DFT results

When Cu2AuGaSe4 (I-42m) (+2% biaxial strain in the (100) plane, other dimensions held) is calculated with PET-OMat-S (machine-learned potential), the energy relative to the unstrained cell is 7.240 meV/atom and the mean in-plane stress, positive in tension is 2.419 GPa.
When Li$_2$RaGeSe$_4$ (I$\bar{4}$2m) (-0.8% uniaxial strain along [100]) is calculated with HSE06, the volume is 27 Å³/atom.
We ran HSE06 on BaTiP2 (R-3m) (remark: doubtful: it includes the strain energy of another functional's geometry) and found that its formation energy is -1.1 eV/atom.
We ran MACE-MPA-0 (machine-learned potential) on Au3Sn (Pmmn) and found that its lowest optical phonon at the zone centre (negative if imaginary) is 16.00 cm⁻¹.
When Na3Mn2BiO6 (C2) is calculated with PBEsol+SOC, the largest spin moment on one atom is 3.487 μB and the largest orbital moment on one atom, in size is 0.001 μB.
When ordered SnS$_{1.5}$Se$_{0.5}$ (C2/m) is calculated with HSE06+D3(BJ), the calculated smallest direct gap is 1.594 eV.
When Nb$_3$Al$_2$ (P4/mbm) (at 20 GPa) is calculated with PBEsol, the volume is 15 Å³/atom.
We ran MACE-MPA-0 (machine-learned potential) on Na2Li4UO6 (P-3m1) and found that its volume is 14 Å³/atom.
When Co$_3$Pd$_5$ (P4/mmm) is calculated with PBEsol, the density of states within about 0.2 eV of the Fermi level is 1.048 states/eV per atom, the spin polarisation near the Fermi level is -69.78 %, the largest spin moment on one atom is 1.968 μB, the magnetocrystalline anisotropy (positive for an easy axis) is -0.063 meV/atom, the magnetocrystalline anisotropy per volume (positive for an easy axis) is -0.766 MJ/m³ and the orbital moment of the most magnetic element is 0.100 μB.
When HfTi$_2$CrC$_4$ (C2/m) is calculated with HSE06, the formation energy is -0.6 eV/atom.
When RuNi$_2$Ga (P4/mmm) (on the lattice of FeNi2Ga) is calculated with LDA, the density of states within about 0.2 eV of the Fermi level is 1.232 states/eV per atom and the mean Fermi velocity is 2.696 10⁵ m/s.
We ran r2SCAN on Hf2OF5 (Immm) and found that its volume is 17 Å³/atom.
Experimentally, SiC (3C, F-43m) has a smallest direct gap of 5.8 eV (X5v-X1c critical point transition, assigned with band calculation, reflectivity). When 4H-silicon carbide (P6$_3$mc) (started as P63mc (form 2)) is calculated with PBEsol, the calculated smallest direct gap is 3.234 eV.
We ran HSE06 on GeSb$_4$Se$_7$ (P$\bar{3}$m1) (+1.5% uniaxial strain along [1-100], other dimensions held) and found that its calculated band gap is 0.4 eV.
When Hf4C2AsSe (P-6m2) (-0.75% biaxial strain in the (0001) plane) is calculated with PBEsol, the volume is 15 Å³/atom.
We ran CAM-B3LYP on ordered Mg$_{0.125}$Cd$_{0.5}$Zn$_{0.375}$S (P3m1) and found that its calculated smallest direct gap is 5.152 eV.
We ran PET-OMat-S (machine-learned potential) on MnRhPdGa (F$\bar{4}$3m) and found that its volume is 14 Å³/atom.
We ran PBEsol on Ta$_2$MnIr$_2$NiZn$_2$ (P$\bar{4}$m2) and found that its density is 14.85 g/cm³, its mean distance to the nearest neighbour is 2.608 Å, its lattice constant a is 4.254 Å, its lattice constant c is 6.121 Å and its mean distance from the Mn site to its 12 nearest neighbours is 2.745 Å.
When Nb$_2$WSi$_3$C$_6$ (P3m1) is calculated with PET-OMAD-S (machine-learned potential), the shear modulus (Hill average) is 58.22 GPa, the Young's modulus (Hill average) is 159.8 GPa, the elastic constant C11 is 325.7 GPa, the elastic constant C12 is 121.8 GPa, the elastic constant C13 is 145.0 GPa and the elastic constant C33 is 418.2 GPa.
We ran HSE06 on Ta3NbW2C3 (P3m1) and found that its density of states within about 0.2 eV of the Fermi level is 0.263 states/eV per atom.
When TeSO$_4$ (C2/c) (at 2 GPa) is calculated with rev-vdW-DF2 (remark: doubtful), the electron effective mass is 1.30 m_e.
We ran PBEsol on TaCoCu$_4$ (F$\bar{4}$3m) (remark: without LO-TO splitting) and found that its highest zone-center phonon is 424 cm-1.
We ran HSE06 on ordered LaTa$_{0.5}$Nb$_{0.5}$O$_4$ (P2) and found that its volume is 14 Å³/atom.
When LiNbIrAl (P$\bar{4}$2m) (-0.8% biaxial strain in the (100) plane) is calculated with HSEsol, the calculated band gap is 0.0 eV.
We ran TM on ordered SnPbSe$_{0.5}$Te$_{1.5}$ (I4/mmm) (remark: doubtful: it includes the strain energy of another functional's geometry) and found that its formation energy is -0.4 eV/atom.
When CaMg$_2$CdTe$_3$Se (Cmcm) is calculated with HSE06, the formation energy is -1.1 eV/atom.
We ran LAK on G-phase MnAl$_{12}$ (-1.5% biaxial strain in the (001) plane) and found that its density of states within about 0.4 eV of the Fermi level is 0.251 states/eV per atom.
When Ti$_3$S$_5$ (C2/c) is calculated with r2SCAN, the density is 3.467 g/cm³, the mean distance to the nearest neighbour is 2.389 Å, the lattice constant a is 11.74 Å, the lattice constant b is 5.954 Å, the lattice constant c is 9.005 Å and the β of the conventional cell is 112.3 °.
We ran r2SCAN on Ni$_3$AgCu$_2$Au$_2$ (R3m) (remark: doubtful: it includes the strain energy of another functional's geometry) and found that its formation energy is 0.1 eV/atom.
In the lab, Sr2SiO4 (phase not stated) shows a formation enthalpy of -2270.5 kJ/mol, or -3.3617 eV/atom (298 K). We ran r2SCAN on strontium orthosilicate (I4/mmm) and found that its formation energy is -3.1 eV/atom.
When ordered GaP$_{0.875}$Sb$_{0.125}$ (I$\bar{4}$2m) is calculated with PBEsol, the electron effective mass is 0.15 m_e.
We ran SevenNet-l3i5 (machine-learned potential) on Co$_7$NiGe$_4$ (C2/m) and found that its lowest optical phonon at the zone centre (negative if imaginary) is 90.04 cm⁻¹.